{"compound": "AlF3 adsorbed on Pt(111)", "method": "rev-vdW-DF2", "d(Al_ads–Pt_surf), shortest [Å]": 2.54, "length of the longest Al-F bond within the adsorbed species [Å]": 1.71}